Computed values

crystal	space group	case	functional	EA [eV]
(11-20) AlAsGaN surface	R3m	5.3 Å slab	PBE	4.23
CuAlI4	C2/m	sheet, 2 layers	PBE+D3(BJ)	4.21